DFT results

We ran TASK on rhombohedral SbAl₆P₇ (space group No. 160) (remark: doubtful: so small a gap may close between the k-points) and found that its calculated band-gap energy is 0.0 eV.
We ran DFT-LDA on triclinic C₈Br₈O₂Te₂ (space group No. 2) (remark: doubtful) and found that its directionally averaged hole effective mass (harmonic mean) is 4.177 m0.
We ran DFT (PBEsol) on tetragonal GaNiPtCo (space group No. 129) and found that its volume is 12 Å³ per atom.
We ran GW (G0W0 from HSE06) on monoclinic Nb₂GeO₆ (space group No. 15) (at the lattice parameters of Nb₂SnO₆) and found that its calculated band-gap energy is 3.5 eV.
When monoclinic Cr₂Cu₂Pb₂TeS₅ (space group No. 6) is calculated with SCAN+rVV10, the highest spin magnetic moment among all atomic sites is 3.056 μB.
When orthorhombic ZnNiPt₂ (space group No. 47) (ferromagnetic order) is calculated with r2SCAN meta-GGA, the DOS near E_F (about ±0.4 eV) is 0.667 states/eV per atom, the DOS spin polarization near E_F is -57.20 % and the highest spin magnetic moment among all atomic sites is 1.000 μB.
When monoclinic silica (space group No. 4) (+4.5% shear, axes [100] and [010]) is calculated with non-SCC DFTB (tight binding), the energy difference ΔE with respect to the unstrained lattice is 2.408 meV/atom and the shearing stress is 1.233 GPa.
When TiVSn2S8 (space group P-3m1) (-1.2% biaxial strain in the (0001) plane) is calculated with rVV10, the magnetization M is 0.1 μB/atom.